Simulation summary

According to r2SCAN, ordered YTa0.5Nb0.5Ge (P-4m2, #115) has a color coordinate L* of 74, an a* value of 2, a b* value of -3 and a colour coordinate C* (CIELAB) of 4.
At the r2SCAN level, BaRhInSn (R3m, #160) shows a NN Rh–Sn separation of 2.73 Å, a NN Rh–In separation of 2.81 Å and a NN Ba–Rh separation of 3.28 Å.
At the r2SCAN level, CsScMo2O8 (cesium scandium double molybdate) (P-3m1, #164) shows a mean net atomic charge of Cs from Bader analysis of 0.91 e, a mean net atomic charge of Sc from Bader analysis of 2.20 e, a mean net atomic charge of Mo from Bader analysis of 2.73 e and a mean net atomic charge of O from Bader analysis of -1.07 e.
According to r2SCAN, ScNiAlN (P4/nmm, #129) has an ε′(633 nm) of 2.8 and a dielectric loss factor ε″ at 633 nm wavelength of 11.
According to r2SCAN, NaNdGa4S8 (Fddd, #70) has a b-axis hole effective mass of 0.77 m₀, a hole effective mass along the a axis of 2.0 m₀ and a mh* (∥ c) of 2.9 m₀.
According to r2SCAN, AgAuSe2 (P2_1/c, #14) has a volume-normalized absorption cross section of a small nanosphere in water (400–700 nm) of 20 μm²/μm³ and a volume-normalized absorption cross section of a small nanosphere in water (700–1350 nm) of 3.1 μm²/μm³.
According to r2SCAN, MgZr3N (Pmmm) has a NN Zr–N separation of 2.21 Å and a NN Mg–Zr separation of 3.25 Å.
At the r2SCAN level, ZrTiCo (P21/m) shows an ε2 at 3 eV excluding the intraband (Drude) term of 19 and an ε2 at 5 eV excluding the intraband (Drude) term of 9.7.